Q: What does PBE give for Cd3ZnSeTe3 (space group R3m)?
A: The reciprocal of the direction-averaged inverse hole effective mass is 0.136 mₑ.

Task: estimate the PBE result for GaAlO₃ (space group R3c).
Answer: reciprocal of the direction-averaged inverse hole effective mass 1.530 mₑ

Q: What does AM05 give for NiHfO₃ (space group R3̄) (on the lattice of NiTiO3) (remark: doubtful)?
A: The reciprocal of the direction-averaged inverse hole effective mass is 5.115 mₑ.

Q: What does PBEsol+D3(BJ) give for Rb₄Si₂GeCS₂ (space group Cm) (remark: doubtful)?
A: The reciprocal of the direction-averaged inverse hole effective mass is 1.678 mₑ.